Calculated properties

Crystal	Symmetry	Method	Remark	Energy relative to the composition-weighted average of ScN and ScAs in their Fm-3m forms [meV atom⁻¹]
Sc4As3N	Pm-3m	r²SCAN	doubtful: the cell and its end members may not have kept one structure	368.1